First-principles data

SrCu2Ge2 (I4/mmm), (103) face, Cu-terminated, with Ge beneath by DFT-r2SCAN -> outer atoms move out from slab middle (Cu) -0.42 Å
Sn2Te3 (Pnma), (102) face, Sn-terminated, with Te beneath by r2SCAN+rVV10 -> outer atoms move out from slab middle (Sn) -0.40 Å
YB6 (Pm-3m), (110) face, terminated by half a plane of YB2, with 2 B beneath by DFT-r2SCAN -> outer atoms move out from slab middle (Y) -0.41 Å, outer atoms move out from slab middle (B) -0.05 Å
BaBiO2Cl (Cmcm), (010) surface, ending in Cl over Ba by DFT-r2SCAN -> outer atoms move out from slab middle (Cl) -0.40 Å
CaBiS2F (P4/nmm), (112) face, terminated by S (out of CaS), with Bi, half a plane of F, S, Ca (out of CaS) and CaS beneath by r2SCAN+rVV10 -> outer atoms move out from slab middle (S) -0.11 Å
olivine-type Na2ZnCl4, (010) face, terminated by half a plane of Na, with Cl beneath by DFT-r2SCAN -> outer atoms move out from slab middle (Na) -0.45 Å
ThSiSe (I4/mmm), (001) surface, ending in Se over Th by DFT-r2SCAN -> outer atoms move out from slab middle (Se) 0.07 Å
Co2PdNb4Se12 (C2/m), (40-1) face, terminated by half a plane of Se, with Se (out of PdSe2), Se, Co, Nb, Nb, Se, 2 Se, Se, PdSe (out of PdSe2), Se, half a plane of Se and Se beneath by r2SCAN+rVV10 -> outer atoms move out from slab middle (Se) -0.32 Å
Sc6Pd5Ge (Immm), (011) face, terminated by half a plane of Ge, with Sc beneath by DFT-r2SCAN -> outer atoms move out from slab middle (Ge) -0.29 Å
BaZnSn (P63/mmc), (0001) face, terminated by half a plane of Ba, with ZnSn beneath by DFT-r2SCAN -> outer atoms move out from slab middle (Ba) -0.45 Å
Y5PtBi2 (Pnma), (001) surface, ending in 2 Y over Y by r2SCAN+rVV10 -> outer atoms move out from slab middle (Y) -0.13 Å
Ni2Ge(BO3)2 (R-3), (0001) face, terminated by half a plane of Ge, with BO3 beneath by r2SCAN+U+rVV10 -> outer atoms move out from slab middle (Ge) -0.38 Å
Ca3La2Si4 (P21/c), (010) face, CaLa-terminated, with Si beneath by DFT-r2SCAN -> outer atoms move out from slab middle (Ca) -0.08 Å, outer atoms move out from slab middle (La) -0.50 Å
V6GeSb (Pm-3), (110) face, terminated by half a plane of GeSb, with 2 V beneath by DFT-r2SCAN -> outer atoms move out from slab middle (Sb) 0.09 Å, outer atoms move out from slab middle (Ge) -0.19 Å
Ba2Nb2O7 (Cmc21), (100) face, Ba2Nb2O7-terminated, with Ba2Nb2O7 beneath by DFT-r2SCAN -> outer atoms move out from slab middle (Nb) -0.14 Å
Sm2OS2 (P21/c), (100) face, S-terminated, with Sm beneath by DFT-r2SCAN -> outer atoms move out from slab middle (S) -0.05 Å